When ordered Cd0.5Zn0.5Te0.25Se0.75 (space group No. 42) is calculated with r2SCAN0, the calculated bandgap energy is 2.49 eV.

When a nanosheet of BaGeO2 is calculated with rev-vdW-DF2, the hole effective mass (harmonic mean over directions) is 2.037 m₀.